Simulation summary

According to SG4, Al$_{2}$Ni$_{4}$ZrY (P$\bar{6}$m2) has a volume of 15.1 Å³ per atom. According to DFT-LDA, NbPb$_{2}$ScO$_{6}$ (Amm2) (remark: doubtful) has a mean electron effective mass of 1.16 electron masses. At the DFT (PBEsol) level, ordered Mg$_{0.25}$Zn$_{0.75}$Te (R3m) shows a lowest optical phonon at the zone centre (negative if imaginary) of 29.49 cm⁻¹. At the HSE06 hybrid DFT level, ordered Cd$_{0.75}$Mg$_{0.25}$Se (R3m) shows a calculated smallest direct gap of 1.809 eV. At the DFT (PBEsol) level, AlGaSc$_{2}$N$_{4}$ (P4/mmm) shows an elastic constant C13 of 131.7 GPa, an elastic constant C33 of 374.2 GPa, an elastic constant C44 of 175.0 GPa, a Poisson's ratio (Hill average) of 0.206, a longitudinal speed of sound in a polycrystal of 9.328 km/s and a transverse speed of sound in a polycrystal of 5.676 km/s. According to DD-RSH-CAM, Ba2HfSe4 (I4/mmm) (+1.5% biaxial strain in the (001) plane) has a calculated smallest direct gap of 1.638 eV. At the MACE-MPA-0 (machine-learned potential) level, Pd$_{3}$Ba$_{2}$ (Immm) (lattice parameters set to Sr$_{2}$Pd$_{3}$ values) shows a lowest optical phonon at the zone centre (negative if imaginary) of 69.61 cm⁻¹. At the CHGNet 0.3.0 (machine-learned potential) level, Sn$_{5}$GeSi$_{3}$C$_{3}$ (Cm) shows a lowest optical phonon at the zone centre (negative if imaginary) of 37.29 cm⁻¹. At the GFN1-xTB (tight binding) level, ordered In$_{0.2}$Al$_{0.8}$P (R3m) (+1% (0001) biaxial strain) shows an energy relative to the unstrained cell of 1.926 meV/atom and a mean in-plane stress, positive in tension of 1.357 GPa. According to SevenNet-l3i5 (machine-learned potential), SnSrP$_{2}$O$_{8}$ (P$\bar{3}$) has a bulk modulus of 46 GPa. At the PET-OMAD-S (machine-learned potential) level, Mg$_{2}$CaTe$_{3}$ (Immm) shows a volume of 27.5 Å³ per atom. At the DFT (PBEsol) level, Ti3Ir (Immm) (remark: without LO-TO splitting) shows a highest zone-center phonon frequency of 299 cm⁻¹. At the DFT (PBEsol) level, LaGa3Al (I4mm) shows a resistivity times mean free path, ρλ (along c) of 29.15 10⁻¹⁶ Ω m². According to DD-r2SCANH, NOBrF$_{4}$ (I4cm) (pressure: 3 GPa) has a calculated band gap of 4.93 eV. At the MS-B86bl level, SnGe$_{5}$ (P3m1) (pressure: 6 GPa) shows a volume of 23.1 Å³ per atom. At the r2SCAN meta-GGA level, GaInO$_{3}$ (R3c) (+1.5% (0001) biaxial strain) (remark: without LO-TO splitting) shows a highest zone-center phonon frequency of 637 cm⁻¹. At the r2SCAN meta-GGA level, Al$_{2}$Cu (P2$_{1}$/m) shows an electron-phonon coupling constant λ of 0.312 and an electrons' mean free path at 300 K of 17.29 nm. At the DFT (PBEsol) level, AlB$_{4}$N$_{5}$ (I$\bar{4}$m2) (pressure: 2.5 GPa) shows a calculated band gap of 3.10 eV. According to r2SCAN meta-GGA, SnSi$_{5}$C$_{6}$ (P3m1) (-2.4% (0001) biaxial strain) has a lattice constant a of 3.083 Å, a lattice constant c of 15.67 Å, a density of 4.263 g/cm³, a mean distance to the nearest neighbour of 1.886 Å, a shortest distance from Sn to its first shell of neighbours of 2.029 Å and a longest distance from Sn to its first shell of neighbours of 2.192 Å. According to r2SCAN+D3(BJ), ScBr$_{2}$Cl (P1) has a hole mass (harmonic mean over directions) of 1.312 m_e, a highest zone-centre vibration of the computed cell of 330.1 cm⁻¹ and an energy of mixing from ScBr3 and ScCl3 in the R-3 structure of 3.268 meV/atom. Experimentally, ZnGeN2 (Pna21) has a band gap of 3.3 eV (approximate value). According to HSE06 hybrid DFT, orthorhombic ZnGeN$_{2}$ (Pna2$_{1}$) has a calculated band gap of 3.29 eV. According to MS2, Al$_{4}$Ni$_{2}$IrRu (Pmm2) has a calculated band gap of 0.00 eV. According to DFT-LDA, ordered AlP$_{0.5}$As$_{0.5}$ (P$\bar{4}$m2) (+2.4% strain applied along the [001] axis) has an energy relative to the unstrained cell of 3.098 meV/atom and a uniaxial stress, positive in tension of 2.026 GPa. According to DFT (PBEsol), Zn$_{5}$MgO$_{6}$ (P$\bar{3}$m1) (pressure: 12 GPa) has a volume of 9.1 Å³ per atom.